ordered Mg0.375Zn0.625O in P3m1 / rigid-ion Morse (force field) / volume per atom 11.8 A^3/atom